Compound	Symmetry	Method	D(E) averaged from about 0.2 eV below to about 0.2 eV above E_F [states/eV per atom]
RuCoNiGe6	P3m1	DFT-PBE	0.486
Ta2MgSrN4	I-4m2	optB88-vdW	0.356